DFT results

monoclinic SnV2O5 (space group P2_1/c)
functional: r2SCAN+U+rVV10
largest atomic moment: 1.52 μB
magnetisation: 0.00 T
lead of parallel spins over the best other order: -15 meV per magnetic atom

Sr2O2(O2) (space group C2/m)
functional: r²SCAN
largest atomic moment: 0.49 μB
magnetisation: 0.00 T
lead of parallel spins over the best other order: -12 meV per magnetic atom

orthorhombic Ni3PdO4 (space group Cmmm)
functional: r²SCAN
largest atomic moment: 1.59 μB
magnetisation: 0.00 T

monoclinic NiScRhO5 (space group P2_1/c)
functional: HSE
largest atomic moment: 0.86 μB
magnetisation: 0.00 T

trigonal CdMn3S4 (space group P3m1)
functional: r2SCANh
largest atomic moment: 4.29 μB
magnetisation: 0.00 T
lead of parallel spins over the best other order: -96 meV per magnetic atom

monoclinic CrHfNSe2 (space group C2/m)
functional: r2SCAN+rVV10
largest atomic moment: 2.89 μB
magnetisation: 0.00 T
lead of parallel spins over the best other order: -12 meV per magnetic atom

CuTiTeO5 (space group Pmma)
functional: r2SCAN+rVV10
largest atomic moment: 0.60 μB
magnetisation: 0.00 T
lead of parallel spins over the best other order: -2 meV per magnetic atom

orthorhombic CaNiIn2O5 (space group Pbam)
functional: r2SCAN+U
remark: the magnetic order is undecided
largest atomic moment: 1.70 μB
magnetisation: 0.00 T
lead of parallel spins over the best other order: 0.0 meV per magnetic atom

tetragonal MnCrN2 (space group P4/mmm)
functional: r²SCAN
largest atomic moment: 3.33 μB
magnetisation: 0.00 T
size of the spin polarisation at Fermi level: 0.00 %
lead of parallel spins over the best other order: -132.8 meV per magnetic atom

monoclinic TlMg2OsO6 (space group C2)
functional: HSE
largest atomic moment: 1.35 μB
magnetisation: 0.00 T
lead of parallel spins over the best other order: -56 meV per magnetic atom

orthorhombic Ra2MoO4 (space group Pnma)
functional: r²SCAN
largest atomic moment: 0.75 μB
magnetisation: 0.00 T
lead of parallel spins over the best other order: -13 meV per magnetic atom

orthorhombic CaAgCu2Co2Ge2O12 (space group Pnnn)
functional: r²SCAN
largest atomic moment: 0.59 μB
magnetisation: 0.06 T
lead of parallel spins over the best other order: 27 meV per magnetic atom

orthorhombic Zn3CoTaN4 (space group Pnma)
functional: r²SCAN
largest atomic moment: 1.71 μB
magnetisation: 0.00 T
lead of parallel spins over the best other order: -1 meV per magnetic atom

tetragonal Co3MnSe4 (space group P4/nmm)
functional: r2SCAN+rVV10
largest atomic moment: 4.25 μB
magnetisation: 0.00 T
size of the spin polarisation at Fermi level: 0.00 %
lead of parallel spins over the best other order: -65 meV per magnetic atom

rhombohedral ScMoO3 (space group R3c)
functional: r2SCAN+U
largest atomic moment: 1.71 μB
magnetisation: 0.00 T
lead of parallel spins over the best other order: -38 meV per magnetic atom

SrNi3O6 (space group C2/m)
functional: r2SCAN+U
largest atomic moment: 0.94 μB
magnetisation: 0.00 T
lead of parallel spins over the best other order: -4 meV per magnetic atom